Calculated properties

Within PBE0-D3(BJ)//ωB97X-D3(BJ), the gas-phase dissociative ionization e⁻ + Rh(MeCp)2 → Rh(MeCp)⁺ + MeCp + 2 e⁻ (remark: not checked against measurements) is found to have a thermochemical threshold at 0 K of 10.00 eV.
the gas-phase reaction TiCp2Me2 + NH3 → TiCp2Me(NH2) + CH4 was studied in PBE0-D3(BJ) (remark: not checked against measurements), where its ΔH(298 K) of reaction equals -95.4 kJ/mol and its ΔrS(298 K, 1 bar) equals -19 J/(mol K).
Within r2SCAN + one-dimensional multiphonon theory with HSE06 coupling, Pt at the Ga position (Pt<sub>Ga</sub>) in gallium arsenide (GaAs) (N↑ − N↓ equivalent to 0 μB at q = -1 and 1 μB at q = -2) (remark: the spin is unsure; a lower electronic state was found; such values missed their lab check badly, and real capture can be far faster) is found to have a direct multiphonon electron capture cross-section at room temperature, charge state -1 of 1.1e-18 cm².
An O atom (bonded to 1 In, 1 Ga and 2 Zn; 3.43 Å from the defect) at interstitial H (charge +1; as a hydroxyl; nearest metals Zn at 2.3 Å, In at 2.4 Å, In at 2.5 Å, Zn at 2.6 Å and In at 3.0 Å) in amorphous mixed oxide of indium, gallium and zinc in the atomic proportions 5:1:6 was studied in r2SCAN meta-GGA (remark: such values missed their lab check; a learned potential made the glass), where its oxygen-17 quadrupolar coupling C_Q equals 3.05 MHz and its electric field gradient asymmetry parameter equals 0.75.
a Ge dangling bond (backed by three Ge) with added H near the interface of GeO2 on Ge(001) (model 2) (z = 2.3 Å into Ge, with z = 0 at interface 1) was studied in HSE06 hybrid DFT (remark: one site in one model; a lower structure may be missing; not checked against measurements), where its E<sub>bind</sub> (E<sub>F</sub> at Ge VBM, relative to interstitial H at 8.6 Å depth in Ge, positive = bound) equals 2.13 eV, its hydrogen binding energy relative to its interstitial position 8.6 Å into the germanium (Fermi energy at the centre of the Ge band gap, positive if favourable) equals 2.13 eV and its energy gained on trapping H from an interstitial site 8.6 Å deep in the Ge with E<sub>F</sub> at the bottom of the Ge conduction band equals 1.48 eV.
the gas-phase reaction SiH2(NMe2)2 + HF → SiH2F(NMe2) + HNMe2 was studied in CCSD(T)//PBE0-D3(BJ) (remark: not checked against measurements; the barrier from the reactants' complex may be much higher), where its ΔH^‡ at 298 K for one step, referenced to isolated reactants equals 8.6 kJ/mol.
Within transition-state theory on rev-vdW-DF2//r2SCAN+rVV10, (benzene)(1,3-cyclohexadiene)ruthenium adsorbed on a full inhibitor layer of bis(dimethylamino)dimethylsilane (bound by SiMe2(NMe2)2 → SiC6H17N2* + ½ H2; 1.9 per nm²) on clean (0001) surface of ruthenium (1.57 nm² surface unit cell, gas-phase pressure of 10 Pa) (remark: not checked against measurements; with estimated vibrations) is found to have a log10 of the equilibrium site occupancy (fraction of sites) by the intact molecule at 250 °C, neglecting reactions of -8.6.
The reaction Si-N + HF → Si-F + H-N of one molecule with one Si-N bond in amorphous SiOCN with 11 at.% H (Si<sub>40</sub>O<sub>40</sub>N<sub>18</sub>C<sub>10</sub>H<sub>14</sub> model) (for a single 1.73 Å bond selected for its low transition-state energy, attacked Si coordinated by 3 O and 1 N, leaving N by 1 H and 2 Si at 116° and 116° to that bond) was studied in r2SCAN+rVV10 (remark: the glass is a bond-switching model), where its calculated HOMO–LUMO gap at Γ of the initial molecule-free cell equals 4.34 eV, its calculated zone-centre energy gap of the cell before the neighbouring molecule reacts equals 4.38 eV and its calculated E<sub>g</sub>(Γ) of the product cell equals 4.49 eV.
Within r2SCAN+rVV10, the reaction In-O + H2O → In-OH + H-O of one molecule with one In-O bond in InGaZnO<sub>4</sub> (amorphous) (at one 2.13 Å bond picked for a low transition state, with the attacked In bonded to 5 O, and the leaving O to 1 Ga and 2 In at angles of 94° and 120° to the bond, before the molecule comes) (remark: a learned potential made the glass) is found to have a q<sub>Bader</sub>(attacked In) of 1.90 e and a leaving O Bader charge of -1.28 e.
Within LAK on r2SCAN geometries, an O atom (bonded to 3 In and 1 Ga at 1.89 to 2.20 Å) in amorphous mixed oxide of indium, gallium and zinc in the atomic proportions 3:1:1 (pristine, quenched model 1) (remark: such values missed their lab check; a learned potential made the glass) is found to have an oxygen-17 quadrupolar coupling C_Q of -2.34 MHz.
Within rev-vdW-DF2, the reaction Mo(N(CH3)2)2* → Mo(N(CH3)2)* + N(CH3)2* on Si-terminated hexagonal MoSi2(10-11) (remark: this method missed its lab check; only an estimate, as no saddle converged) is found to have an activation energy (E<sub>a</sub>) relative to the adsorbed reactant state of 0.43 eV.
Within RPBE on rescaled r2SCAN geometries, the substitutional-interstitial Si-O pair (Si on the Cu site) in copper (Cu) [Fm-3m] (pair at 1.65 Å in a cell of 108 lattice sites, no bridging host atoms, 3 Cu in the first shell of O) (remark: not checked against measurements) is found to have an E<sub>b</sub> (positive if bound) of 0.629 eV.
Within GGA-PBEsol, orthorhombic Pca2_1 Hf<sub>0.5</sub>Zr<sub>0.5</sub>O<sub>2</sub> with La and Ga on 3.12% and 3.12% of the cation sites and compensating V_O on 1.56% of the O sites (all stresses relaxed to zero, one SQS model Hf<sub>15</sub>Zr<sub>15</sub>LaGaO<sub>63</sub>, homogeneous (not domain-wall) switching with polar and spacer layers swapped) (remark: not checked against measurements; the band's highest image may be no saddle; another path to the same state is lower) is found to have a ferroelectric switching barrier of 87.5 meV per formula unit.
the reaction BH3* → BH2* + H* on Mo(110) precovered with 1.7 (CH3)3CN per nm² (1.75 nm² cell) was studied in r2SCAN+rVV10//rev-vdW-DF2 (remark: the same calculation in rev-vdW-DF2 missed its lab check on clean surfaces' barriers; the clean surface's cell may differ in width), where its change in transition-state energy from the clean surface, with both energies relative to the gas equals -0.12 eV.
An O atom (in O4Ru; bonded to Ru, and to C of the surface) of reacted RuO4 (turned into CH3O4Ru (with CH3 from the slab, on Si)) on CH<sub>3</sub>-functionalized a-SiO<sub>2</sub> with 4.1 Si-CH<sub>3</sub> sites per nm² (adsorbate coverage of 0.69 per nm²) was studied in PBEsol ΔSCF on r2SCAN+rVV10 geometries (remark: its lab check passed, but had no case like this; one small patch, and a learned potential made the glass; other products may be lower; less sure, as electrons probably drifted into a level that the hole pulls down), where its O 1s core-electron binding energy (CEBE) from the adsorbate-free substrate's vacuum level on a scale anchored to one measured line equals 537.69 eV and its O 1s CLS relative to the substrate component equals 0.39 eV.
the gas-phase reaction SMe2 → SMe + Me was studied in PBE0-D3(BJ) (remark: not checked against measurements), where its BDE_298 equals 300.0 kJ/mol and its ΔrS(298 K, 1 bar) equals 156 J/(mol K).